Calculated properties

formula & space group & case & method & remark & result \\
\hline
W$_{3}$S$_{4}$Te$_{2}$ & Cm & - & DFT (LDA) & - & theoretical maximum bandgap in the neighbourhood of the Fermi energy 0.779 eV; theoretical HOMO-LUMO energy gap ΔE$_{HL}$ 0.779 eV \\
B$_{5}$P$_{3}$AsSb & R3m & - & SCAN+rVV10 & - & theoretical maximum bandgap in the neighbourhood of the Fermi energy 0.349 eV; theoretical HOMO-LUMO energy gap ΔE$_{HL}$ 0.349 eV \\
HfGe$_{3}$O$_{8}$ & C2/m & neutral oxygen vacancy (site 3 of 3), 36-atom cell, μ$_{i}$ = μ$_{i}$(pure element) & DFT-PBEsol & - & formation enthalpy 4.59 eV \\
BaZnO2 & Pna21 & (100) surface, 15.8 Å film & DFT-PBEsol & - & ionisation energy 2.68 eV \\
Co$_{3}$Ni$_{2}$Cu$_{5}$ & P3m1 & - & DFT-HSE06 & doubtful: it includes the strain energy of another functional's geometry & formation energy from the elements 0.05 eV/atom \\
Zr$_{4}$NbC$_{2}$N$_{3}$ & R3m & - & DFT-PBEsol & - & N(E) within ~0.4 eV of E$_{F}$ 0.275 states/eV per atom \\
trirutile Cr$_{2}$TeO$_{6}$ & - & - & DFT-HSE06 & - & theoretical band gap E$_{g}$ 3.16 eV \\
NbWS$_{3}$Se & - & bromine substitutional on selenium in a sheet, site fraction 1/6 & HSEsol+SOC & doubtful & vacuum work function 6.05 eV \\
Sc$_{4}$AsPSe$_{2}$ & P2/m & - & DFT-r2SCAN & - & theoretical density 4.590 g/cm^3; average nearest-neighbor distance ⟨d$_{NN}$⟩ 2.670 Å; mean bond length at the As site for 6-fold coordination 2.671 Å; mean bond length at the P site for 6-fold coordination 2.622 Å \\
Pt$_{4}$Pd$_{5}$Zn (110) & Pmmm & film 9.0 angstroms in thickness & DFT-r2SCAN & - & N(E) within ~0.2 eV of E$_{F}$ 1.431 states/eV per atom \\
IrF$_{4}$ (100) & Fdd2 & film 11.7 angstroms in thickness & DFT-HSE06 & doubtful: it includes the strain energy of another functional's geometry & surface energy σ 0.66 J m-2 \\
WRh (110) & P4/mmm & film 5.8 angstroms in thickness & PBEsol+DMFT & - & largest persistent d-electron local moment in the paramagnet 0.078 Bohr magnetons; instantaneous d-shell moment (maximum over sites) 1.276 Bohr magnetons; quasiparticle mass renormalisation 1.058 \\
AlB2-type TaB$_{2}$ & P6/mmm & vanadium substitutional on tantalum, site fraction 1/8 & DFT-PBEsol & - & N(E) within ~0.4 eV of E$_{F}$ 0.319 states/eV per atom \\
W$_{3}$P$_{2}$N & R32 & - & WC & - & N(E) within ~0.4 eV of E$_{F}$ 0.536 states/eV per atom \\
Sc$_{4}$CN & C2/m & - & DFT-r2SCAN & - & cell volume per atom 16.7 A^3/atom \\
La3ScO6 & R-3 & - & DFT-HSE06 & - & formation energy from the elements -3.64 eV/atom \\